At the CCSD(T)//ωB97X-D3(BJ) level, the gas-phase dissociative electron attachment e⁻ + AlF(NH2) → Al(NH2) + F⁻ (remark: not checked against measurements) shows a 0 K thermochemical threshold energy of 1.58 eV.

At the PBEsol + Boltzmann transport level, Al-terminated θ-CuAl2(001) under a thin melt-quenched SiO2 layer (layer of 40 atoms per nm², mean of 2 samples, 144 Å² surface cell) (remark: the same calculation in r2SCAN missed its lab check on pure metals; a learned potential made the layer) shows a fraction of drift momentum lost in surface scattering, 1 - p (0 if specular) of 0.774 and a Δρ·d per surface, thick-film limit of 14.69 μΩ cm nm.

At the harmonic transition-state theory on r²SCAN+rVV10//rev-vdW-DF2 level, the reaction CH3CH* + O* → CH3C* + OH* on Mo(111) (remark: the same calculation in rev-vdW-DF2 missed its lab check on barriers) shows a log10 of the forward rate constant in s⁻¹ at 200 °C, per site at unit coverages of 5.6, a log10 of the forward rate constant in s⁻¹ at 300 °C, per site at unit coverages of 6.7, a log10 of the forward rate constant in s⁻¹ at 400 °C, per site at unit coverages of 7.6 and a log₁₀(k_−1/s⁻¹), reverse step, per site with θ = 1 for each reacting adsorbate, T = 300 °C of 6.7.

At the RPBE ΔSCF on r²SCAN+rVV10 geometries level, a C atom (bonded to 3 H and N; one of 6 alike) of gaseous tris(dimethylamido)indium (In(NMe2)3) (isolated molecule) (remark: its lab check passed, but lacked some of these elements) shows a C 1s binding energy (referenced to the vacuum level, calibrated to one measured line) of 290.86 eV and a C 1s BE shift from C with 4 bonded H neighbors in CH4 vapor of 0.02 eV.

According to TASK, Al replacing Ga near the interface of an amorphous Al2O3 layer on amorphous InGa3Zn2O8 (2.1 Å into the amorphous InGa3Zn2O8 from interface 1) (remark: one site in one model; shallow levels aren't counted) has a q for E_VBM ≤ EF ≤ E_CBM in a-InGa3Zn2O8 of 0.00 e.

According to HSE06-D3(BJ)//r²SCAN+rVV10, bis(cyclopentadienyl)cobalt adsorbed on a full inhibitor layer of (dimethylamino)trimethylsilane (bound by SiMe3(NMe2) + H* → SiC3H9* + C2H7N; 0.7 per nm²) on methylated amorphous SiO2 (a model of SiOCH), with 2.8 Si-CH3 and 1.4 OH per nm² (1.45 nm² cell) (remark: not checked against measurements; one patch of a glass that a learned potential made; the slab may have a lower form) has a molecular adsorption energy (negative if bound) of -0.67 eV.

At the r2SCAN meta-GGA level, an In atom (bonded to 6 O; 3.52 Å from the defect) at an O vacancy (charge 0; the missing O was bonded to 1 In and 2 Ga; nearest metals Ga at 1.7 Å, In at 2.0 Å, Ga at 2.1 Å, Ga at 3.0 Å and Zn at 3.3 Å) in amorphous InGaZnO4 generated with a cooling rate of 270 K/ps (remark: such values missed their lab check, which had only other elements; a learned potential made the glass) shows a ¹¹⁵In NMR quadrupolar coupling parameter C_Q of 141 MHz and a ηQ of 0.69.

At the rev-vdW-DF2 level, the surface reaction BHN(C(CH3)(NCH3))(CH3)(ads) → BN(C(CH3)(NCH3))(CH3)(ads) + H(ads) on Ru(10-15) shows a B-H bond length in the transition state (breaking bond) of 1.72 Å, a ν_imag of the transition state (magnitude, slab frozen) of 287 1/cm, a q_ads(TS), net Bader charge of -0.41 e and a ΔZPE‡ (forward) of -0.06 eV.

At the r²SCAN+rVV10 level, a slab model of the orthorhombic Pca21 Hf0.5Zr0.5O2 (001) surface (free-standing, 6 cation layers) (polar axis c, Hf and Zr in alternate planes, 1×2 cell, with 2 × (OH⁻ added on the positive face and H⁺ added on the negative face), doped with 2 N for O and 1 O vacancy per 53 Å² cell, dopants in the outermost cation layer at the polarization's negative face) (remark: not checked against measurements; includes a lasting rearrangement of the host) shows an E_sol (NH3 in, H2O out) of 2.036 eV per N.

At the r2SCAN meta-GGA level, Y substituting for Al at the I1 intrinsic stacking fault on (0001) in hexagonal aluminum nitride (space group P6_3mc) (charge 0) (remark: not checked against measurements) shows a segregation energy at the site closest to the fault plane (negative = bound) of -0.089 eV and a Δγ per 1% of sites (dilute random solution estimate) of 5.1 mJ/m².

At the DFT (PBEsol) level, interstitial B at the coincidence interface of Si-terminated CoSi2(111) with Ti(0001) (one solute atom per 0.86 nm², matched at 7:12 surface cells, rotated by 10.9°, Ti strained by -2.2% and -2.2%) (remark: not checked against measurements; an idealized interface, with no sites tried inside the Ti; the partner has distorted; the interface was relaxed in a higher electronic state) shows an interstitial segregation energy from bulk CoSi2 at the lowest-energy segregation site (negative if exothermic) of -3.29 eV.

At the r²SCAN+rVV10 level, tetragonal P42/nmc ZrO2 with Ba substituting 3.12% of the cation sites and charge-compensating vacancies on 1.56% of the O sites (clamped to the polar phase's (001) plane at +1% biaxial strain, in its own lowest orientation, one quasi-random Zr31BaO63 cell) (remark: the tetragonal cell is distorted, and is tetragonal only on average) shows an average Z*_Born(Ba) of 2.85 e, an average Z*_Born(Zr) of 5.36 e and an average Z*_Born(O) of -2.68 e.

At the HSE06 on r²SCAN+rVV10 geometries level, wurtzite GaN with 12.5% Mg and 12.5% Zr on the cation sublattice (stress-free, one quasi-random Ga36Mg6Zr6N48 cell, uniform polarization reversal through the layered hexagonal structure) (remark: not checked against measurements) shows a switching barrier Eb of 278.0 meV per formula unit.

According to optB88-vdW//rev-vdW-DF2, the hexagonal niobium disilicide(11-21) surface (space group P6_422) (outer planes as cut: NbSi/Si/Si/NbSi at depths of 0.0/0.1/1.5/1.6 Å) (remark: not checked against measurements) has a surface energy per unit area of 2.47 J/m2.

At the r2SCAN meta-GGA level, a Zn atom (bonded to 4 O; to 5 O without the defect; 2.43 Å from the defect) at interstitial H (charge +1; as a hydroxyl; nearest metals Ga at 2.3 Å, Ga at 2.4 Å, Zn at 2.4 Å, Ga at 2.7 Å and Ga at 2.8 Å) in amorphous Ga-Zn oxide (Ga:Zn = 5:1) (remark: such values missed their lab check; a learned potential made the glass) shows a ⁶⁷Zn quadrupole coupling constant (C_Q) of -20.8 MHz and a ηQ of 0.36.

According to HISS, oxygen vacancy (V_O) close to the interface between amorphous HfO2 and amorphous SiO2 (0.6 Å into the amorphous HfO2 from interface 2, total charge +1, reaction: H in the O vacancy → the vacancy + H on a nearby anion) (remark: one path at one site in one model; an end point may not be fully relaxed; more than one step, with one saddle converged; the path dips below its start; not checked against measurements) has a forward barrier height of 2.17 eV.

At the r2SCAN meta-GGA level, interfacial Zn in the Rh(111)/Si3N4(0001) coincidence interface (beta polymorph of Si3N4) (one solute atom per 1.56 nm², matched at 25:3 surface cells, rotated by 30°, Si3N4 strained by 2% and 2%) (remark: not checked against measurements; an idealized interface, with no sites tried inside the Si3N4; the host has moments that may be an artifact; includes a transfer of charge that parted faces wouldn't have) shows a surface segregation energy, substitutional solute in bulk Rh to the Si3N4 fracture surface, negative if bound of 0.42 eV.

According to PBEsol ΔSCF on r²SCAN+rVV10 geometries, a surface Al atom (bonded to 6 Al, and to C of the adsorbate; 0.6 Å above the adsorbate-free surface's top heavy atom) beside reacted ZnEt2 (split into C2H5Zn (on Al) and C2H5 (on Al)) on bare Al(111) (coverage 0.91 per nm²) (remark: its lab check passed, but had no case like this; other products may be lower) has an Al 2p3/2 core-electron binding energy (CEBE) from EF on a scale anchored to one measured line of 72.57 eV and a XPS chemical shift of Al 2p3/2 from the substrate component of -0.07 eV.

At the RPBE on rescaled r²SCAN geometries level, a carbon interstitial in cubic cobalt monosilicide (space group P2_13) (under 1 bar each of CH4 and H2, if no compound forms) (remark: not checked against measurements) shows a common logarithm of the equilibrium C-to-host atom ratio in solid solution at 100 °C of -63.4, a common logarithm of the equilibrium C-to-host atom ratio in solid solution at 400 °C of -32.8 and a common logarithm of the equilibrium C-to-host atom ratio in solid solution at 800 °C of -18.3.

According to LAK on r²SCAN geometries, Zn-site-doped InGaZnO4 (R3m, Al/(Al + Zn) = 6.25 at.%, N_Al = 7.7×10²⁰ cm⁻³) (crystal with Ga and Zn in separate layers, periodic array of neutral dopants, at the undoped r2SCAN lattice, no spin-orbit coupling) (remark: the same calculation in HSE06 missed its lab check) has a computed shift in band-gap energy when the undoped host is given as many electrons, balanced by a uniform positive background charge of 0.010 eV, an absorption-edge upshift ΔE (undoped host + jellium, same electron concentration n) of 0.990 eV, an optical effective mass for the same electron doping modelled by a uniform neutralising background instead of dopants of 0.393 m₀ and a Drude plasma frequency of the pristine host with the same electron concentration and a uniform compensating background of 1.64 eV.

According to HSE06 hybrid DFT, a Si dangling bond (backed by two N and one O) with As in place of the Si near the interface of SiO2 on Si3N4 (0.7 Å into the amorphous Si3N4 from interface 2) (remark: one site in one model; the glass itself may hold the carrier; this method missed its lab check) has an E(-1/-2) − EV, with EV of amorphous Si3N4 of 3.58 eV.

According to transition-state theory on ωB97M-V//r²SCAN+rVV10, the reaction N-H* + Ru(EtCp)2 → N-Ru(EtCp)* + EtCpH (Ru(EtCp)2 = bis(ethylcyclopentadienyl)ruthenium) at a full inhibitor layer of butylamine (bound by BuNH2 → C4H11N*; 1.7 per nm²) on amorphous Si3N4 with 4.3 NH2 and 4.3 NH per nm² (1.16 nm² cell, gas at 10 Pa) (remark: not checked against measurements; an unconfirmed saddle; its edge-sharing tetrahedra may be unusually reactive; one patch of a glass that a learned potential made; the slab has a lower form; with estimated vibrations) has a base-10 logarithm of the per-site net rate in s⁻¹ at 150 °C, assuming no competing reactions of -23.5, a base-10 logarithm of the per-site net rate in s⁻¹ at 250 °C, assuming no competing reactions of -19.1 and a base-10 logarithm of the per-site net rate in s⁻¹ at 350 °C, assuming no competing reactions of -16.2.

At the ωB97M-V/SMD//B3LYP-D4 level, the aqueous cleavage of the Hf-N bond of Hf(NH2)3-NHHf(NH2)3 (a cluster model of a nitrogen-rich nitride of Hf) by H3PO4 (3 further explicit waters, etchant at 1 mol/L, a path on which the metal first binds the new group) (remark: this method missed its lab check; includes the metal's uptake of water; the metal may hold too few waters; forms with a further bridge, which can be much lower, were left out) shows a G_rel of the reactant complex (RC) at 25 °C, with the infinitely separated reactants set to zero of -446.7 kJ/mol, a ΔG‡(TS1) vs. separated reactants (Hf–O formation, 25 °C) of -441.8 kJ/mol, a ΔG(INT1) at 25 °C relative to separated reactants (scissile bond intact, incoming non-water ligand coordinated to the metal) of -562.1 kJ/mol, a ΔG(separated reactants → TS2) at 25 °C (H transfer) of -515.8 kJ/mol, a free energy of intermediate 2, with the bond unbroken and a new non-aqua ligand on the metal centre, relative to the isolated reactants at 25 °C of -554.1 kJ/mol and a ΔG(TS3, Hf–O formation) vs. separated reactants at 25 °C of -539.4 kJ/mol.

At the HSE06 on r²SCAN geometries level, a Zn atom (bonded to 3 O and 1 H; to 4 O without the defect; 1.78 Å from the defect) at an O vacancy holding two H (charge +2; as one H on metal and a hydroxyl; the missing O was bonded to 1 Ga and 3 Zn; nearest metals Ga at 1.7 Å, Zn at 2.0 Å, Zn at 2.1 Å, Zn at 2.4 Å and Ga at 3.3 Å) in a-InGaZnO (In:Ga:Zn = 1:3:6) (remark: such values missed their lab check; a learned potential made the glass; includes a lasting rearrangement of the glass; the sign means little, as η is near 1) shows a ⁶⁷Zn quadrupole coupling constant (C_Q) of 29.0 MHz.

At the PBE0-D3(BJ)//ωB97X-D3(BJ) level, dissociative electron attachment to gas-phase SnF2(NH2) yielding SnF(NH2)⁻ + F (remark: not checked against measurements) shows a 0 K thermochemical threshold energy of 2.33 eV.

According to RPBE//r²SCAN+rVV10, the reaction Hf(acac)2* + F* + Sn(acac)2(g) → Hf(acac)3* + SnF(acac)(g) at a top Hf atom (originally bonded to 6 F) on amorphous HfF4 (1.39 nm² cell) (remark: not checked against measurements; a state may be metastable; crowded by its periodic images; includes a rearrangement of the surface; one site of one small amorphous model) has a ligand uptake energy (negative = exothermic) of 0.94 eV.

According to r²SCAN+rVV10, 2-butyne adsorbed on bare Cu(111) (coverage 1.14 per nm², intact) (remark: this method missed its lab check) has an adsorption energy (negative if bound) of -1.65 eV.

According to ωB97M-V//ωB97X-D3(BJ), gaseous RhI⁻ (anion of: rhodium monoiodide) has a ground-state spin multiplicity (2S + 1) of 2.

At the optB88-vdW//rev-vdW-DF2 level, N2 adsorbed on Si-terminated HfSi(210) (axes b < c < a) (remark: the same calculation in rev-vdW-DF2 missed its lab check) shows an adsorption energy E_ads (negative = bound) of -0.75 eV and a formation energy referenced to gas-phase NH3 and H2 of 0.80 eV.

According to r²SCAN-D4//PBE0-D3(BJ), the gas-phase reaction LaCl2(NEtMe) → LaCl2 + NEtMe (remark: not checked against measurements) has a bond strength as the dissociation enthalpy at T = 298 K of 347.3 kJ/mol.

At the r²SCAN+rVV10 with PBEsol's Born charges and ε∞ level, perovskite SrTiO3 with 1 Al_Ti and 1 Ta_Ti substitutions in 8 formula units (lowest arrangement found, stress-free, space group Pm, pseudocubic axes a ≤ b ≤ c, single domain at 0 K and fixed strain) (remark: this method missed its lab check; functionals disagree over twofold along one direction; the cell is polar, so this may be a frozen ferroelectric's response; omits the quantum motion that keeps real SrTiO3 non-polar) shows an avg. static dielectric constant κ of 178, a static κ along the a axis of 100, a static relative permittivity along the b axis of 102 and a static dielectric tensor component εcc of 331.

At the LAK on r²SCAN geometries level, SiGe (F-43m) with Al replacing 3.12% of the Si atoms (7.3×10²⁰ cm⁻³) (ordered alloy, periodic array of neutral dopants, at the undoped r2SCAN lattice, no spin-orbit coupling) (remark: the same calculation in HSE06 missed its lab check) shows a hole effective mass from the plasma frequency of 0.340 m₀ and an unscreened plasma frequency of 1.72 eV.